* Cs$_{2}$AuSbCl$_{6}$ (P4/mmm): DFT-PBEsol heat of formation -1.21 eV per atom
* CsRbSnF6 (P3m1): DFT-PBEsol heat of formation -2.77 eV per atom
* Sn$_{3}$Si (P3m1): rVV10 heat of formation 0.14 eV per atom
* LuGaAl$_{2}$O$_{6}$ (R3): RPBE (remark: doubtful: it includes the strain energy of another functional's geometry) heat of formation -2.61 eV per atom
* Ca$_{2}$H$_{3}$AsO$_{6}$ (P$\bar{6}$2m): SevenNet-0 (machine-learned potential) heat of formation -1.67 eV per atom
* GeHf2O6 (C2): DFT-PBEsol (remark: doubtful: it includes the strain energy of another functional's geometry) heat of formation -2.64 eV per atom
* YAlSc$_{8}$Ga$_{2}$N$_{12}$ (C2/m): DFT (r2SCAN) heat of formation -1.70 eV per atom
* Pb$_{5}$HgSTe$_{5}$ (Cm): DFT-PBEsol heat of formation -0.23 eV per atom
* Sr$_{3}$ZrMoO$_{7}$ (I4mm): WC (remark: doubtful: it includes the strain energy of another functional's geometry) heat of formation -2.87 eV per atom
* CdSnO$_{2}$ (P4mm): PBEsol+D3 heat of formation -1.09 eV per atom
* Au$_{2}$Al (P6$_{3}$/mmc): DFT (r2SCAN) heat of formation -0.24 eV per atom; vs experimental value: Au2Al (γ): formation enthalpy = -104.7 kJ/mol
* Rb6ScAlO6 (Cm): DFT-PBE heat of formation -1.96 eV per atom
* Ni2In-type Mg$_{2}$Sn (P6$_{3}$/mmc): RPBE (remark: doubtful: it includes the strain energy of another functional's geometry) heat of formation -0.09 eV per atom; vs experimental value: Mg2Sn (Fm-3m): formation enthalpy = -78.4 kJ/mol, or -0.271 eV/atom
* SnZr$_{5}$N$_{8}$ (R$\bar{3}$m): MACE-MPA-0 (machine-learned potential) heat of formation -1.15 eV per atom
* Sr$_{2}$TiSnO$_{6}$ (P4/mmm): DFT-PBE heat of formation -2.58 eV per atom
* ordered InTe<sub>0.25</sub>Se<sub>0.25</sub>S<sub>0.5</sub> (P3m1): rVV10 heat of formation -0.47 eV per atom